compound, method, remark, log10 of the desorption rate constant in s⁻¹ at 200 °C, log10 of the desorption rate constant in s⁻¹ at 300 °C, log10 of the desorption rate constant in s⁻¹ at 400 °C
Al(N(CH₃)₂)F₂ adsorbed on Al/Ru-terminated RuAl(110), detailed balance with unit sticking on rev-vdW-DF2, this method missed its lab check on binding energies, -5.9, -1.7, 1.2